At the TASK level, oxygen interstitial close to the amorphous HfO2/amorphous InGa3Zn2O8 interface (interface 2, depth 0.0 Å (a-HfO2), coordinated by 2 O at charge +2 and by 2 Hf, 1 In, 1 Zn at charge -2) (remark: one site in one model; the glass itself may hold the carrier; includes a wider rearrangement of the stack; the defect moves or rebonds away from this site; not converged with the cell's size; the same calculation in HSE06 missed its lab check) shows a thermodynamic transition level ε(0/-2) relative to the valence band maximum of amorphous InGa3Zn2O8 of 0.66 eV.